Simulation summary

ZrMo3Fe3Ge6 in Cmm2, +3.6% shear strain between [010] and [100]
functional: GGA-PBE
remark: not the ground state
net spin moment: 0.5 μB/atom

triclinic Ta₂W₂Se₇Te in P1, +0.8% uniaxial strain along [001]
functional: r2SCAN+D3(BJ)
remark: doubtful: the cells may differ in a second way, such as a distortion that only some of them made, so their differences needn't come from the stated change
lattice constant a: 3.397 angstrom
b lattice parameter: 5.927 angstrom
unit cell dimension c: 13.56 angstrom
mean nearest-neighbor separation: 2.565 angstrom
shortest bond length from Se to its first coordination sphere: 2.536 angstrom
maximum first-shell Se–neighbour separation r_max: 2.603 angstrom

trigonal Zn₂SeTe in P3m1
functional: vdW-DF-C09
lowest ω_opt(Γ) (< 0 if imaginary): 45.65 cm^-1

Ni2TiO4 in Fd-3m, at 10 GPa
functional: GGA-PBEsol
max. atomic spin moment m_s: 1.479 μ_B

cubic Ba₂ZrTiO₆ in Fm3̄m
functional: RPBE
calculated direct band gap: 2.399 eV

orthorhombic CuIn₂ in Amm2, at 1.5 GPa
functional: GGA-PBE
remark: doubtful
near-Fermi-level density of states (DOS, window half-width ≈ 0.2 eV): 0.355 states/eV per atom

trigonal Ge₃BrI₅ in P3m1
functional: rVV10
G_VRH: 9.61 GPa
isotropic Young's modulus in the Voigt–Reuss–Hill (VRH) scheme: 24.87 GPa
C11: 39.98 GPa
C12: 14.11 GPa
C13: 11.72 GPa

tetragonal Ta₅Ge₃ in I4/mcm, -0.75% biaxial strain in the (001) plane
functional: GGA-PBEsol
V/N: 16 A^3/atom

ScAsO4 in I-4
functional: optB86b-vdW+U
remark: doubtful
m_h* (harmonic average over directions): 3.402 m0

cubic PbZrO₃ in Pm3̄m, at 4 GPa
functional: LDA (VWN)
calculated direct band gap: 2.352 eV

hexagonal Mo₃ReS₈ in P6̄m2
functional: PBE+D3(BJ)
lattice constant a: 3.145 angstrom
unit cell dimension c: 24.00 angstrom
calculated density: 5.901 g/cc
mean nearest-neighbor separation: 2.398 angstrom
shortest bond length from S to its first coordination sphere: 2.397 angstrom
maximum first-shell S–neighbour separation r_max: 2.400 angstrom

orthorhombic CrTiZrN₃ in Imm2, +1% biaxial strain in the (001) plane, other dimensions held
functional: GGA-PBE
mean nearest-neighbor separation: 2.125 angstrom
shortest bond length from Cr to its first coordination sphere: 2.086 angstrom
maximum first-shell Cr–neighbour separation r_max: 2.220 angstrom

MnFeP2S6 in C2, +2.25% uniaxial strain along [010]
functional: rev-vdW-DF2
maximum first-shell S–neighbour separation r_max: 2.061 angstrom
mean lateral strain ε_lat: -0.456 %

hexagonal Mg₄AsI₅ in P6̄2m
functional: vdW-DF-cx
calculated E_g: 1.2 eV

monoclinic Mg₂Zn₃O₅ in Cm, -1% biaxial strain in the (001) plane
functional: AM05
remark: doubtful
m_h* (harmonic average over directions): 0.749 m0

simple cubic Bi in Pm3̄m
functional: SCAN
compression modulus: 54 GPa
experiment: Bi (R-3m): bulk modulus = 32 GPa (298 K)